Computed values

1. diantimony tritelluride (Sb2Te3), isolated sheet: HSE06@PBE calculated band gap 1.08 eV
2. SnReS4, isolated sheet: MS2 calculated band gap 0.00 eV